With r²SCAN, we obtain for ThHfCo2H6 in R-3m a mean net atomic charge of Th from Bader analysis of 2.20 e, a mean net atomic charge of Hf from Bader analysis of 1.75 e, a mean net atomic charge of Co from Bader analysis of -0.34 e and a mean net atomic charge of H from Bader analysis of -0.55 e.

With r²SCAN+rVV10, we obtain for orthorhombic La₆As₄P in No. 63 a mean net atomic charge of La from Bader analysis of 1.49 e, a mean net atomic charge of As from Bader analysis of -1.76 e and a mean net atomic charge of P from Bader analysis of -1.88 e.